First-principles data

Compound; Symmetry; Functional; Remark; net magnetization [Bohr magnetons per atom]
NdLiO₂; P2₁/c; r²SCAN; 4f moments left out; 0.00